Q: What does rev-vdW-DF2 give for dissociation of adsorbed SiBrI3 into SiI3* and Br* on Si-terminated NbSi2(10-12) (remark: this method missed its lab check; the path may rise further; it probably has a faster way to split; only an estimate, as no saddle converged; further bonds break past the saddle)?
A: The activation energy (Ea) relative to the adsorbed reactant state is 0.19 eV and the saddle-point energy with respect to the gaseous reactant is -0.70 eV.

Task: estimate the r2SCAN result for gallium nitride (GaN) (P63mc) (B4 structure, fully relaxed (pure) shear in the (11-20)[0001] system).
Answer: energy increase ΔE relative to the unsheared crystal at 1.4% shear strain 0.7 meV per atom, energy increase ΔE relative to the unsheared crystal at 3.5% shear strain 4.2 meV per atom, energy increase ΔE relative to the unsheared crystal at 7% shear strain 16.9 meV per atom, energy increase ΔE relative to the unsheared crystal at 10.5% shear strain 37.9 meV per atom, energy increase ΔE relative to the unsheared crystal at 14% shear strain 67.2 meV per atom and energy increase ΔE relative to the unsheared crystal at 17.5% shear strain 104.7 meV per atom

Q: What does HSE06 give for chlorine incorporated in place of oxygen in an amorphous oxide of In, Ga and Zn in the atomic ratio 1:4:1 (on a threefold O site with Ga neighbors at 1.83, 1.92 and 2.15 Å in the pristine host, Fermi energy at the conduction band edge, with respect to ½Cl2 and ½O2) (remark: a learned potential made the glass; not checked against measurements; one site in one model)?
A: The E^f (q = +1) is 2.30 eV.

Task: estimate the PBEsol result for anatase TiO2 with 1 Y for Ti and 1 interstitial Li in 8 formula units (lowest arrangement found, stress-free, space group P1, the ideal anatase cell's axes a ≤ b, single domain at 0 K and fixed strain) (remark: the same calculation in r2SCAN+rVV10 missed its lab check; functionals give different space groups; seems to include a switch that may be irreversible; the cell is polar, so this may be a frozen ferroelectric's response).
Answer: secant permittivity along b between ±1 MV/cm 118, induced polarization along b at 1 MV/cm (stiffer sense) 6.59 μC cm⁻², volumetric capacitive energy density at 1 MV cm⁻¹ along b, for the field sign giving the smaller induced polarization 3.25 J/cm³, induced polarisation along the b axis at 1 MV/cm (softer polarity) 14.14 μC cm⁻² and energy-storage density W at E = 1 MV/cm (E ∥ b, softer polarity) 3.46 J/cm³

Task: estimate the harmonic transition-state theory on RPBE//rev-vdW-DF2 result for CH3C(N)NC(CH2)O* + O* -> CH3C(N)NC(CH)O* + OH* on Cu (111).
Answer: log10 k_fwd (s⁻¹ per site, unit coverages) at 200 °C 2.5, log10 k_fwd (s⁻¹ per site, unit coverages) at 300 °C 4.3, log10 k_fwd (s⁻¹ per site, unit coverages) at 400 °C 5.7 and log10 of the backward rate constant in site⁻¹ s⁻¹ at 300 °C and unit coverages 5.7

Task: estimate the scalar-relativistic r²SCAN result for an isolated pair of neutral Fe and Ir atoms (lowest electronic state found, the interaction energy over the bare nuclei's repulsion) (remark: not checked against measurements).
Answer: ratio of the interatomic potential to the unscreened nuclear Coulomb repulsion at 0.7 Å 0.0174, ratio of the interatomic potential to the unscreened nuclear Coulomb repulsion at 0.8 Å 0.0112 and ratio of the interatomic potential to the unscreened nuclear Coulomb repulsion at 0.9 Å 0.00727

Q: What does HSE06 on r²SCAN geometries give for an In atom (bonded to 5 O; 3.61 Å from the defect) at interstitial H (charge -1; as H on metal; nearest metals Zn at 1.7 Å, In at 1.9 Å, In at 2.9 Å, Zn at 3.1 Å and In at 3.5 Å) in amorphous In-Ga-Zn oxide (In:Ga:Zn = 5:1:3) (remark: such values missed their lab check, which had only other elements; a learned potential made the glass; usually not the lowest form at this charge; includes a lasting rearrangement of the glass; the sign means little, as η is near 1)?
A: The C_Q (e²qQ/h) of ¹¹⁵In is 74 MHz.

Task: estimate the rev-vdW-DF2//r²SCAN+rVV10 result for the reaction O(surface) + 2 HF(g) → 2 F(surface) + H2O(g) on rearranged form of fluorinated rutile TiO2(110), with terminal F and bridging F, after replacing 3.5 O per nm² by 2 F each (1.15 nm² cell) (remark: not checked against measurements; a rebuilt layer, which a real surface needn't reach; sensitive to the slab's thickness).
Answer: mean reaction energy between zero coverage and this coverage -0.79 eV and average ΔE of reaction over the coverage range from 2.6 per nm² to the present coverage -0.64 eV

Task: estimate the r2SCAN result for a nearest-neighbor V(O)–N(O) pair in copper oxide (Cu2O) (Pn-3m) (in the q = -1 charge state) (remark: such values missed their lab check, which had only other elements).
Answer: initial-state Cu 2p BE shift vs. the perfect crystal (avg. of 3 atoms, 1.9 Å from defect center) -0.66 eV, initial-state Cu 2p BE shift vs. the perfect crystal (avg. of 3 atoms, 2.1 Å from defect center) -0.34 eV, initial-state shift in Cu 2p core-electron binding energy (ΔCEBE) from its perfect-crystal value, for a single atom 3.3 Å from the defect center -0.62 eV, Cu 2p binding-energy shift from the defect-free crystal in the initial-state approximation (average of 2 atoms 3.6 Å from the defect center, 3rd highest shift of 3 distinct groups at that distance) -0.56 eV, initial-state ΔEB(Cu 2p) w.r.t. perfect crystal (one atom at r = 3.6 Å from defect center, 2nd highest value of 3 site types at this r) -0.44 eV and initial-state Cu 2p core-level binding-energy shift relative to the perfect crystal (single atom 3.6 Å from the defect center, highest value among 3 inequivalent sites at that distance) -0.33 eV

Q: What does a mean-field microkinetic model on r²SCAN+rVV10//rev-vdW-DF2 (worse than guessing on published processes) give for thermal ALD of Mo on Mo(110) from Mo((CH3)3CN)2Cl2, then NH3, then H2 (doses: 10 Pa for 2 s then 100 Pa for 10 s then 100 Pa for 10 s, with 5 s purges) (remark: this model missed its lab check; the model has no sink for the precursor's carbon, so any that stays limits growth; no growth of Mo, with solid C favoured; that may be false, as this functional puts deposition too far uphill; not yet steady)?
A: The net Mo loading per cycle at T = 300 °C is 0.010 atoms/nm².

Task: estimate the rev-vdW-DF2 result for Al(C2H5)Cl adsorbate on Al-terminated γ-TiAl (110).
Answer: minimum adsorbate–surface Al–Ti distance 2.66 Å, shortest Al_ads–Al_surf distance 2.87 Å, minimum adsorbate–surface Cl–Al distance 2.36 Å, r(Al–C) within the adsorbate 1.99 Å, length of the longest C-H bond within the adsorbed species 1.11 Å and C–C bond distance in the adsorbate 1.54 Å

Q: What does ωB97M-V//r²SCAN+rVV10 give for HfI4 adsorbed on an amorphous Si3N4 surface carrying 4.3 NH2 and 4.3 NH groups per nm² (adsorbed as the whole molecule, 0.86 per square nanometre) (remark: not checked against measurements; one small patch, and a learned potential made the glass; the surface is metastable, as it has a lower form; at best metastable, as a reacted form is lower in r2SCAN+rVV10)?
A: The adsorbate binding energy Eb (more negative = stronger binding) is -2.31 eV.

Q: What does r²SCAN-D4//ωB97X-D3(BJ) give for gaseous RhMeF⁺ (triplet, cation of: fluoro(methyl)rhodium) (remark: the singlet is spin-contaminated, so the true gap may differ much)?
A: The electronic energy difference (singlet minus triplet) is 0.24 eV.

Task: estimate the rev-vdW-DF2 result for an ordered monolayer of the thiol C8H18S (R-SH → RS* + H*, R = octyl, H* on a surface anion) on bare rutile SnO2(110) (2.33 × 10¹⁴ molecules/cm², 1 per cell) (remark: this kind of calculation missed its lab check; sensitive to the slab's thickness).
Answer: molecular layer thickness, taken as the vertical distance from the uncoated surface's top atom to the layer's top atom, H not counted 5.5 Å

Task: estimate the ωB97M-V//r²SCAN+rVV10 result for the reaction H(g) + CH3* → CH2* + H2(g) (abstraction by a radical) at a surface C atom on otherwise H-covered diamond(001)-2×1 (C-H at a neighbouring site, 1.01 nm² periodic surface cell) (remark: not checked against measurements).
Answer: reactant adsorption energy (negative if bound) 0.07 eV, reaction energy with both reactants and products at infinite separation -0.15 eV, energy change from separated reactants to products still adsorbed on the surface -0.20 eV and product desorption energy 0.06 eV

Task: estimate the one-shot HSE06 on r²SCAN+rVV10 orbitals and geometries result for the 6-cation-layer CeO2(100) slab (fluorite, Fm-3m) in vacuum (29 Å² surface cell, 3 H2O added to each of the top and bottom faces) (remark: not checked against measurements; some molecules are loosely bound and turn easily; sensitive to the arrangement of H; the k-mesh can miss a band edge).
Answer: surface ionization potential on the side where the vacuum level lies higher 7.60 eV and ionisation energy on the lower-vacuum-level side 7.32 eV

Task: estimate the RPBE-D3//r²SCAN+rVV10 result for TaCl5 on Si(111) terminated by one CH3 group per surface Si atom (adsorbed as the whole molecule, 0.87 per square nanometre) (remark: not checked against measurements; the gap nearly closes, so it's sensitive to the cell and method).
Answer: adsorbate binding energy Eb (more negative = stronger binding) -0.39 eV

Task: estimate the B3LYP-D4/C-PCM result for the intermediate in the aqueous oxidation of the Si-Si bond of Si(SiH3)(OH)F-SiH3 (a cluster model of silicon) by H2O2 (3 further explicit waters, etchant at 1 mol/L, multistep oxidation; at this point: adduct).
Answer: r(Si–Si_leaving) 2.367 Å

Q: What does PBE0-D3(BJ) give for the gas-phase reaction SbH2I → SbH + HI (remark: not checked against measurements)?
A: The ΔrH(298 K) is 179.2 kJ mol⁻¹ and the reaction entropy ΔSr (298 K, 1 bar) is 120 J/(mol K).

Task: estimate the PBEsol on r²SCAN+rVV10 geometries result for an M-phase (P21/c) Hf0.5Zr0.5O2 (-111) film with 5 layers of metal ions and vacuum on both sides (clean slab, biaxial strain ε = -1.5%, Hf planes alternating with Zr planes) (remark: not checked against measurements).
Answer: γ_surf (mean of both faces, relative to the equally strained crystal) 1.1 J/m², energy with respect to strain-free monoclinic bulk (P21/c) 303.2 meV per cation, energy of the corresponding bulk at the same strain with respect to unstrained monoclinic (P21/c) bulk 17.8 meV per cation and absolute vacuum-level difference between the two surfaces 0.03 eV

Q: What does HSE06 on r²SCAN geometries give for an In atom (bonded to 5 O at 2.08 to 2.21 Å) in a-InZnO (In:Zn = 1:3) (sample 3, generated by quenching, no defect introduced) (remark: such values missed their lab check, which had only other elements; a learned potential made the glass; the sign means little, as η is near 1)?
A: The C_Q (e²qQ/h) of ¹¹⁵In is 161 MHz.

Task: estimate the RPBE ΔSCF on r²SCAN+rVV10 geometries result for a Si atom (bonded to 3 Ru of the surface) of the adsorbed product of the step SiH2Cl* → SiH2* + Cl* (earlier: SiH2Cl2 dissociates at its bond to Cl) on bare (0001)-oriented ruthenium surface (surface coverage 0.99 nm⁻²) (remark: its lab check passed, but had no case like this; two H had left the Si atom beforehand, which the equation doesn't show; the product may have lower forms).
Answer: Si 2p3/2 core-level binding energy relative to EF (calibrated against one experimental peak) 98.47 eV

Q: What does optB88-vdW//rev-vdW-DF2 give for the surface reaction CH4(ads) → CH3(ads) + H(ads) on the Mo/N-terminated (001) plane of β-Mo2N (remark: the same calculation in rev-vdW-DF2 missed its lab check)?
A: The activation energy (Ea) relative to the adsorbed reactant state is 0.82 eV and the saddle-point energy with respect to the gaseous reactant is 0.58 eV.

Task: estimate the PBEsol ΔSCF on r²SCAN+rVV10 geometries result for a Si atom (in a molecule with no bond to the surface; bonded to N and 3 C) of intact adsorbed trimethyl(pyrrolidino)silane on silanol-terminated SiO2 (α-cristobalite, (101) face) with 4.9 single ≡Si–OH sites per nm² (surface coverage 0.61 nm⁻²) (remark: not checked against measurements).
Answer: core-level Si 2p3/2 binding-energy shift (relative to Si bonded to N and 3 C in gaseous SiMe3(NC4H8)) 0.30 eV

Q: What does r²SCAN+rVV10 give for TiO2:Al (rutile, 2 Al_Ti + 1 V_O in 8 f.u.) (lowest-energy configuration found, (110) film epitaxially strained to SnO2, space group P1, axes of the ideal rutile cell with a ≤ b) (remark: not checked against measurements)?
A: The length of lattice vector a is 4.486 Å, the b is 4.583 Å, the lattice parameter c is 3.201 Å, the volume per formula unit is 32.84 Å³ and the maximum deviation from 90° of the angles between lattice vectors is 3.6 deg.

Q: What does r²SCAN + T-matrix and Boltzmann transport give for interstitial Fe in 3C-SiC (F-43m) (neutral, 2 unpaired electrons) (remark: this method missed its lab check; leaves out scattering by the defect's spin or reorientation; may not be converged in the phonon mesh; rough, as it's largely extrapolated to long waves)?
A: The κL at 300 K with 1 × 10²¹ defects/cm³ is 75.3 W/m·K.

Q: What does r²SCAN + Boltzmann transport with a constant relaxation time give for intermetallic LiMgPdSn (F-43m) (geometry optimized at the r²SCAN level) (remark: this method missed its lab check on Hall coefficients for a constant mean free path)?
A: The 295 K ordinary Hall coeff. (low field, − for electrons, + for holes) is 2.05 ×10⁻¹⁰ m³/C.

Q: What does r2SCAN give for an H-occupied O vacancy in amorphous Ga-Zn oxide with Ga:Zn = 1:5 (charge +1, H coordinated by 2 Zn (1.67 Å, 1.75 Å), nearest-neighbour O of H at 2.67 Å) (remark: a learned potential made the glass; this method's wavenumbers just missed their lab check)?
A: The frequency of the highest harmonic H mode is 1370 cm⁻¹ and the Bader atomic charge of H is -0.44 e.

Q: What does r²SCAN+rVV10 give for wurtzite Al0.67Sc0.33N alloyed with Ga at 25% of the cation sites (stress-free, Al20Sc16Ga12N48 SQS supercell, one configuration, monodomain) (remark: this method missed its lab check)?
A: The d33 piezoelectric coefficient is 18.0 pm/V, the d31 piezoelectric coefficient is -6.7 pm/V, the d15 piezoelectric coefficient is -2.8 pm/V and the d33,f of a substrate-clamped film along the c axis is 10.03 pm/V.

Task: estimate the r²SCAN+rVV10 result for polar Pca2₁ Hf0.5Zr0.5O2 with cation-site fractions of 12.5% Lu and 12.5% Nb (at zero stress, single quasirandom Hf12Zr12Lu4Nb4O64 supercell without domain walls, tensor axes: 1 long axis, 3 along P (P = 0 in fluorite)) (remark: not checked against measurements).
Answer: elastic modulus C44 88 GPa, elastic modulus C55 87 GPa and elastic modulus C66 127 GPa

Task: estimate the HSE06 result for an O vacancy holding two H (charge +1; as two H on metals; the missing O was bonded to 1 In, 1 Ga and 2 Zn; nearest metals Ga at 1.7 Å, Zn at 1.9 Å, Zn at 2.3 Å, In at 2.8 Å and Zn at 3.5 Å) in amorphous In-Ga-Zn oxide (In:Ga:Zn = 1:3:2) (remark: not checked against measurements; a learned potential made the glass).
Answer: E(q) − [E(q+1) + E(q−1)]/2 (positive means charge state q is never stable) 2.13 eV

Q: What does r²SCAN+rVV10//rev-vdW-DF2 give for TiCl4* on Si-terminated TiSi(210) (cell axes b < c < a) (remark: the same calculation in rev-vdW-DF2 missed its lab check)?
A: The adsorption energy ΔE_ads (exothermic negative) is -2.46 eV and the E_form (ref. Ti(s), HCl(g), H2(g)) is -7.50 eV.